Simulation summary

Formula  Case  Functional  Remark  Result
a 6-atom Rh cluster on Cu(111)  lowest form found, unreacted with the surface  RPBE  the same calculation in r2SCAN+rVV10 missed its lab check  energy gain per atom on clustering of isolated adatoms (positive if clustering is favorable) 0.99 eV; energy per atom relative to the bulk metal 1.02 eV; per-atom atomisation energy of the adsorbed cluster into gas-phase atoms, leaving the clean slab 3.97 eV; E_frag (4 + 2 atoms, fragments adsorbed) 1.67 eV; E_frag (3 + 3 atoms, fragments adsorbed) 1.76 eV
amorphous HfO₂ surface bearing 6.7 OH groups per nm²  reaction O-H* + Hf(MeCp)2Me(OMe) → O-Hf(MeCp)2Me* + MeOH (Hf(MeCp)2Me(OMe) = methoxo(methyl)bis(methylcyclopentadienyl)hafnium) at a full inhibitor layer of acetylacetone (enol) (bound by Hacac + OH* → C5H7O2* + H2O; 3.3 per nm²), in-plane cell area 1.19 nm², pressure of the gas 10 Pa  transition-state theory on rev-vdW-DF2//r2SCAN+rVV10  not checked against measurements; a higher saddle may lie on the way; a lower path may exist; a spectator ligand has slipped on or left its metal; a surface atom is drawn up, over an unknown barrier; an unconfirmed saddle; one patch of a glass that a learned potential made; with estimated vibrations  log10 of the forward rate constant from the adsorbed state (s⁻¹) at 250 °C -20.3